Simulation summary

At the r2SCAN and HSE06 level, Ca2Ru3O8 (space group C2/m) shows an electronic permittivity of 5.38, an ionic permittivity of 9.06, a refractive index of 2.32, a birefringence of 0.680, a reflectance below the gap of 0.158 and an electronic polarisability of 23.6 Å³ per formula unit.